| crystal | symmetry | functional | result |
|---|---|---|---|
| AgMgInSe3 | Cm | r2SCAN+rVV10 | nearest neighbours (Mg–Se) 2.53 Å; nearest neighbours (In–Se) 2.54 Å; nearest neighbours (Ag–Se) 2.63 Å |
| TaNb12Pt3 | Pmmm | r²SCAN | absorption of a small sphere in water (400 to 700 nm) 10 μm²/μm³; absorption of a small sphere in water (700 to 1350 nm) 2.9 μm²/μm³ |
| Tl4Ce3ScS8 | R-3m | r2SCAN+rVV10 | site moments (Ce) 0.98 μB |
| C18H20N4O8 | P-1 | r2SCAN+rVV10 | mean electron mass 3.20 electron masses |
| ordered Zr0.5Ti0.5As | P-6m2 | r²SCAN | states at the Fermi level 0.41 per eV per atom |
| YbIrGe3 | I4mm | r²SCAN | mean Bader charge (Yb) 1.50 e; mean Bader charge (Ir) -1.30 e; mean Bader charge (Ge) -0.07 e |
| Ba3Au2Ga4 | C2/m | r²SCAN | unscreened plasma energy of free electrons 3.28 eV; least unscreened plasma energy over polarisations 1.51 eV; lowest plasmon 9.64 eV; plasmonic quality −ε1/ε2 at 633 nm 0.55; sunlight absorbed by an opaque piece 45 %; daylight through a 10 nm film 44 % |
| AcScO2S | P4mm | HSE06 | calculated least direct gap 4.87 eV; calculated band gap with spin-orbit coupling 4.35 eV; calculated least direct gap with spin-orbit coupling 4.72 eV |
| Mg4TiPt5 | P4/mmm | r²SCAN | calculated band gap 0.00 eV |
| LaNi2GeN | Cmcm | r²SCAN | reflectance (450 nm) 42 %; reflectance (550 nm) 48 %; reflectance (633 nm) 54 %; reflectance (650 nm) 55 % |
| Fe2HfSi | Cmcm | r²SCAN | energy of formation -0.41 eV per atom |
| Pd5GaAs | P4/mmm | r²SCAN | volume 15.4 Å³ per atom |